HSE run on 4H-SiC, B substituting for C next to an O interstitial defect (B_C–O_i), 4H polytype, charge 0, spin 1/2, on the hexagonal site of C, about Cs symmetry, nucleus: Si with 1 O at 1.85 Å, 3 C at 1.86 to 1.91 Å and 1 B at 2.09 Å, 2.09 Å from the atom with the most spin (remark: this charge is never the stable one) finished: spin density integrated over the atom's Voronoi cell = 0.143 electrons, atomic s spin population ρ_s (PAW sphere) = 0.007 electrons, N_p↑ − N_p↓ in the atom's PAW sphere = 0.047 electrons, d-orbital spin population in the atom's PAW sphere = 0.030 electrons
r²SCAN on HSE06 geometries run on baddeleyite-type HfO2, S substituting for O (S_O), charge +3, spin 1/2, on the O site with 3 Hf at a mean 2.08 Å, about C1 symmetry, nucleus: S with 2 O at 1.70 to 1.98 Å and 3 Hf at 2.49 to 2.84 Å, part of the defect and with the most spin (remark: this charge is never the stable one; the sign means little, as η is near 1) finished: ³³S nuclear quadrupole coupling constant = -49.5 MHz
HSE run on GeSi3 (P-4m2), F interstitial defect (F_i), alloy with ordered site occupancies (remark: a lower state may be missing; this method missed its lab check) finished: trap level E_t − E_v (+/−) = 0.60 eV, trap depth E_c − E_t (+/−) = 0.32 eV
HSE run on zincite (ZnO), N substituting for O next to a missing O atom (N_O–V_O), charge +2, spin 1/2, about Cs symmetry, nucleus: O with 4 Zn at 1.89 to 2.01 Å, 3.24 Å from the atom with the most spin, mean of 2 alike finished: a_iso(¹⁷O) = -0.86 MHz, ¹⁷O dipolar hyperfine coupling T (A∥ = a_iso + 2T) = -2.46 MHz, electric quadrupole interaction constant eQV_zz/h of O-17 = -0.98 MHz, electric field gradient asymmetry parameter = 0.65, spin density integrated over the atom's Voronoi cell = 0.011 electrons, N_p↑ − N_p↓ in the atom's PAW sphere = 0.011 electrons
r²SCAN run on H_i in a-In-Ga-Zn-O (In:Ga:Zn = 1:3:2), q = -1, H attached to an O that binds Ga at 2.05 Å, Zn at 2.09 Å and Zn at 2.30 Å, with the second-nearest O 2.21 Å from H (remark: a learned potential made the glass; this method's wavenumbers just missed their lab check) finished: harmonic O-H stretching frequency = 3630 cm-1, O-H bond length = 0.971 Å, Q_B(H) = 0.57 e
DLPNO-CCSD(T)/CBS//B3LYP-D4 plus ωB97M-V/SMD solvation run on Si(SiH3)2(OH)-H + HF (Si-H cleavage in water, Si cluster model), 1 M etchant, 3 more waters treated explicitly, associative channel (remark: this method missed its lab check) finished: overall free-energy barrier ΔG‡ (25 °C, largest climb from the reactants or any earlier minimum) = 76.3 kJ/mol, log10(k_Eyring/s⁻¹) per bond at 25 °C with 1 mol/L etchant = -0.6
HSE06-D3(BJ)//r²SCAN+rVV10 run on a-Al2O3 (7.2 OH/nm²), reaction OH* + EtOH → OEt* + H2O (EtOH = ethanol), 1.11 nm² supercell (remark: not checked against measurements; one patch of a glass that a learned potential made; the slab has a lower form) finished: energy of the adsorbed products relative to the separated reactants = -0.51 eV, energy of the separated products relative to the separated reactants = -0.09 eV, desorption energy E_des of the gas-phase product = 0.42 eV
HSE06 on r²SCAN geometries run on low-density amorphous structure of InGaZnO4 at 5.24 grams per cubic centimetre, O atom (bonded to 1 Ga and 3 Zn; 2.88 Å from the defect) at an O vacancy holding two H (charge 0; as two H on metals; the missing O was bonded to 2 In and 2 Zn; nearest metals Zn at 2.1 Å, In at 2.2 Å, Zn at 2.6 Å, In at 3.2 Å and Ga at 3.4 Å) (remark: such values missed their lab check; a learned potential made the glass; includes a lasting rearrangement of the glass) finished: ¹⁷O C_Q = -3.18 MHz
RPBE on rescaled rev-vdW-DF2 geometries run on substitutional P on the Ni site 0.7 Å below the Ni-terminated δ-Ni2Si(100) surface, crystal axes b, a, c in order of increasing length (remark: the same calculation in rev-vdW-DF2 missed its lab check on pure metals; the clean slab may be magnetic) finished: substitution energy ΔE_sub (P source: PH3 gas minus 3/2 H2, Ni sink: bulk ferromagnetic Ni) = 0.43 eV
r²SCAN run on amorphous InGaZnO_x (In/Ga/Zn molar ratio 5/1/3), O atom (bonded to 2 In and 1 Ga; 2.85 Å from the defect) at an O vacancy (charge +2; the missing O was bonded to 2 In and 1 Zn; nearest metals Zn at 2.2 Å, In at 2.3 Å, In at 2.7 Å, Zn at 3.2 Å and In at 3.3 Å) (remark: such values missed their lab check; a learned potential made the glass) finished: ¹⁷O C_Q = 5.03 MHz, quadrupolar asymmetry parameter η_Q = 0.77
GGA-PBEsol run on W atom adsorbed on the (321) surface of bcc W, larger supercell (144 sites), unreconstructed surface (remark: the same calculation in r2SCAN missed its lab check) finished: E_m∥, migration barrier in the [-111] direction = 0.98 eV
r²SCAN+rVV10 run on F/NH-terminated a-Si3N4 (4.3 F/nm², 4.3 NH/nm²), etch step (*N)SiF3 + H(g) → *NH + SiF3(g) (H• breaking the last Si-N back bond, from the N side; once the site has reacted with 2 HF), at a site with one Si that starts bonded to F at 1.57, F at 1.58, F at 1.58 and N at 1.67 Å, whose 1.67 Å bond breaks, 1.16 nm² cell (remark: its edge-sharing tetrahedra may be unusually reactive; one patch of a glass that a learned potential made; one site of one small amorphous model; the surface is metastable, as it has a lower form) finished: E_HOMO of the reacted slab (E_vac = 0, any gas product removed) = -5.72 eV, position of the slab's lowest empty electronic level after the step and loss of any gaseous product (vacuum level set to zero) = -1.52 eV, change in outward dipole moment per cell after the reaction step and removal of any gaseous product, relative to the surface before the step = 0.30 e Å
GGA-PBEsol run on antipolar orthorhombic (Pbca) HfO2 doped with 3.12 cat.% Mn, charge-compensated by oxygen vacancies on 1.56% of the O sites, σ = 0, single SQS configuration, Hf31MnO63 (remark: not checked against measurements) finished: pseudocubic short-axis length = 4.989 Å, intermediate pseudocubic lattice parameter = 5.058 Å, largest pseudocubic lattice parameter = 5.215 Å
PBE0-D3(BJ)//ωB97X-D3(BJ) run on gas-phase dissociative electron attachment e⁻ + SiF4(NHMe2) → SiF3(NHMe2) + F⁻ (remark: not checked against measurements) finished: thermodynamic threshold (T = 0 K) = 3.31 eV
transition-state theory on optB88-vdW//r²SCAN+rVV10 run on SiOCH, modeled as methylated amorphous SiO2 with 2.8 Si-CH3 and 1.4 OH per nm², reaction AcOH → OAc* + H* (by O-H scission, opening one of the surface's Si-O bonds; AcOH = acetic acid), in-plane cell area 1.45 nm², pressure of the gas 10 Pa (remark: r2SCAN+rVV10 missed its lab check on sticking probabilities; a lower, reacted state exists; one patch of a glass that a learned potential made; the slab may have a lower form; with estimated vibrations) finished: log k (base 10, k in s⁻¹) for the surface reaction from the adsorbed state at 250 °C = -3.4
r²SCAN+rVV10 run on single rhodium adatom on rhodium (111) with a quarter-monolayer chlorine coverage (remark: not checked against measurements; the program warned about an electronic state; the slab's magnetism may be an artefact; the added element's arrangement is assumed) finished: E_a for hopping along the fast-diffusion direction = 0.487 eV
ωB97M-V/SMD//B3LYP-D4 with 12 explicit outer waters and a learned potential's vibrations run on the aqueous conversion of [BiF2(H2O)5]⁺ (pentagonal bipyramidal, singlet) to [BiF2(H2O)3]⁺ (square pyramidal, singlet), balanced by liquid water (remark: not checked against measurements; unsure by about 10 kJ/mol) finished: change in standard Gibbs free energy at 25 °C = 21.0 kJ/mol
r²SCAN molecular dynamics run on uncovered Pt(111) substrate, one impact of a neutral 14.3 eV Xe atom, incident axis tilted 45° from the surface normal, two top-layer Pt atoms 1.30 and 0.93 Å off axis, slab T = 0 K (remark: not checked against measurements; one trajectory, not a mean) finished: number of slab bonds that remain broken = 0.00
PBEsol ΔSCF on r²SCAN+rVV10 geometries run on Ir(111), with a quarter layer of O in fcc hollows (2×2), C atom (bonded to 2 H, C and S) of intact adsorbed EtSH, coverage 0.98 per nm² (remark: its lab check passed, but had no case like this) finished: C 1s BE (vs. E_F, one-point calibration to experiment) = 284.81 eV
LAK on r²SCAN geometries run on amorphous In-Ga-Zn oxide (In:Ga:Zn = 1:3:6), O atom (bonded to 1 Ga and 3 Zn; 3.93 Å from the defect) at interstitial H (charge -1; as H on metal; nearest metals Ga at 1.6 Å, Zn at 2.1 Å, In at 2.7 Å, Zn at 3.2 Å and Ga at 3.3 Å) (remark: such values missed their lab check; a learned potential made the glass; usually not the lowest form at this charge; includes a lasting rearrangement of the glass) finished: ¹⁷O C_Q = -2.86 MHz
r²SCAN + defect scattering theory run on NiSi (Pnma), Cl substituting for Si (Cl_Si) (remark: not checked against measurements) finished: direction-averaged residual resistivity per atomic percent in the dilute limit = 36.4 μΩ cm per at.%, dρ_0,a/dc (c → 0) = 33.0 μΩ cm per at.%, specific residual resistivity along the b axis (dilute limit) = 31.3 μΩ cm per at.%, c-axis residual resistivity per atomic percent in the dilute limit = 44.9 μΩ cm per at.%
B3LYP-D4/C-PCM run on fifth transition state in the aqueous cleavage of the Si-N bond of Si(NH2)2-NH in the ring Si(NH2)2NH(SiH2NH)2 (a cluster model of silicon nitride) by HF with H3O⁺, 3 further explicit waters, etchant at 1 mol/L, its parts already together, associative path; at this point: Si-N breaks finished: length of the Si–N bond to the leaving group = 2.673 Å, imaginary-mode frequency ν_i (magnitude) = 104 cm-1
PBEsol + Boltzmann transport with electron-phonon scattering run on PdBi (P63/mmc) (remark: the same calculation in r2SCAN missed its lab check on Hall coefficients for a constant mean free path) finished: ordinary R_H at 295 K (H ∥ a, low-field limit, negative if electron-like) = -0.859 ×10⁻¹⁰ m³/C, R_H (ordinary, B → 0, B ∥ c, T = 295 K, negative if electron-like) = -1.88 ×10⁻¹⁰ m³/C, ordinary ⟨R_H⟩ (295 K, B → 0, orientation average) = -1.20 ×10⁻¹⁰ m³/C, phonon-limited μ_H at 295 K (from directional averages) = 11 cm² V⁻¹ s⁻¹
harmonic transition-state theory on r²SCAN+rVV10//rev-vdW-DF2 run on the reaction Al(CH3)* → Al* + CH3* on Al/Ir-terminated IrAl(110) (remark: the same calculation in rev-vdW-DF2 missed its lab check on barriers; the barrier may be too low, as DFT didn't follow the whole path) finished: log₁₀ of the forward rate constant k_f (s⁻¹) at 200 °C = -7.7, log₁₀ of the forward rate constant k_f (s⁻¹) at 300 °C = -4.2, log₁₀ of the forward rate constant k_f (s⁻¹) at 400 °C = -1.7, log10 of the backward rate constant in site⁻¹ s⁻¹ at 300 °C and unit coverages = 4.6